Simulation summary

DFT-PBEsol run on tetragonal ScHf2Pt9 (No. 123), point defect Zr_Hf, 1 in 8 finished: substitution energy = 0.14 eV